First-principles data

As measured, Fe (Im-3m) has a saturation moment per atom of 2.22 μB (ground state). When bcc Fe is calculated with DFT (PBE), the magnetic moment per atom is 2.2 μB per atom.

We ran r2SCAN+rVV10 on trigonal MnNbI₆ [P-31m, trigonal] and found that its magnetic moment per atom is 0.5 μB per atom.

When cubic La₂RuMnO₆ [Fm-3m, cubic] is calculated with PBE+U, the magnetic moment per atom is 0.5 μB per atom.

When orthorhombic Mn₃PdNi₄ [Cmmm, orthorhombic] is calculated with DFT-LDA, the magnetic moment per atom is 1.6 μB per atom.

When trigonal CaCdFe₅Zn₅ [P3m1, trigonal] is calculated with WC, the magnetic moment per atom is 0.9 μB per atom.

We ran DFT (PBE) on rhombohedral Ta₃Co₈Al [R3m, rhombohedral] (pressurized to 15 GPa) and found that its magnetic moment per atom is 0.2 μB per atom.

When triclinic TiVP₄O₁₄ [P1, triclinic] (ε_biax = -1% in the (001) plane) is calculated with DFT (PBE), the magnetic moment per atom is 0.1 μB per atom.

We ran DFT (PBEsol) on tetragonal SrCoNO₂ [P4/mmm, tetragonal] (uniaxial strain ε = +1.6% along [110]) and found that its magnetic moment per atom is 0.1 μB per atom.